{"compound": "bare TiSi2 (001) substrate (C54 phase)", "system": "surface Ti atom (bonded to 8 Si, and to F of the adsorbate; level with the adsorbate-free surface's top heavy atom; one of 3 alike) beside intact adsorbed hexafluorobutadiene, coverage 0.64 × 10¹⁴ cm⁻²", "method": "PBEsol ΔSCF on r²SCAN+rVV10 geometries", "remark": "its lab check passed, but had no case like this; the thin slab distorts; the surface is metastable, as it has a lower form; at best metastable, as a reacted form is lower", "Ti 2p3/2 binding energy shift relative to the substrate peak [eV]": 0.51}
{"compound": "clean TiN(100)", "system": "surface Ti atom (bonded to 5 N, and to N of the adsorbate; 0.1 Å below the adsorbate-free surface's top heavy atom) beside intact adsorbed SiMe3(NMe2), coverage 0.86 × 10¹⁴ cm⁻²", "method": "r²SCAN ΔSCF on r²SCAN+rVV10 geometries", "remark": "its lab check passed, but had no case like this", "Ti 2p3/2 binding energy shift relative to the substrate peak [eV]": 0.17, "ΔBE_initial(Ti 2p3/2) vs. substrate peak [eV]": 0.27, "final-state component of the Ti 2p3/2 CLS (referenced to the substrate line) [eV]": -0.10}